Calculated properties

Zn2PN3 (space group Cmc21), +2% biaxial strain in the (001) plane; r²SCAN; volume 11 Å³/atom
Be<sub>2</sub>Si<sub>2</sub>NAs<sub>3</sub> (space group C2, monoclinic); HSE06; volume 15 Å³/atom
ordered Mg<sub>0.5</sub>Cd<sub>0.5</sub>Se (space group I-42d, tetragonal); r²SCAN; volume 28 Å³/atom
In<sub>6</sub>S<sub>2</sub>Te<sub>7</sub> (space group C2/m, monoclinic); PBEsol; volume 28 Å³/atom
ordered SrMg<sub>0.5</sub>Hg<sub>1.5</sub> (space group Cm, monoclinic); PET-OMat-S (machine-learned potential); volume 30 Å³/atom
ZrSnSe<sub>2</sub>S<sub>2</sub> (space group P-4, tetragonal), at 3 GPa; rSCAN; volume 27 Å³/atom
Ta<sub>3</sub>W<sub>3</sub>Mo<sub>2</sub> (space group Immm, orthorhombic), +2.4% uniaxial strain along [001]; HISS; volume 16 Å³/atom
Ta<sub>5</sub>VRhNi (space group Pmm2, orthorhombic); r²SCAN; volume 16 Å³/atom
Pt5Ni2Ge4 (space group P3m1); r²SCAN; volume 16 Å³/atom
CaAuGa6 (space group P4/mmm), at 15 GPa; PBEsol; volume 17 Å³/atom
Zn<sub>2</sub>MnPN<sub>4</sub> (space group Amm2, orthorhombic); r²SCAN; volume 11 Å³/atom
SiTe2 (space group I4/mcm), at 3 GPa; WC; volume 24 Å³/atom
Sn<sub>2</sub>LaTaO<sub>6</sub> (space group R-3, rhombohedral); HSE06; volume 15 Å³/atom
C28H24N2O4Se4 (space group P-1); rVV10; volume 10 Å³/atom
Pd<sub>5</sub>Ag<sub>2</sub>Sb (space group I4/mmm, tetragonal); PET-MAD-S 1.6 (machine-learned potential); volume 16 Å³/atom
Sc<sub>4</sub>CoRu<sub>3</sub>C<sub>8</sub> (space group I-42m, tetragonal); r²SCAN; volume 11 Å³/atom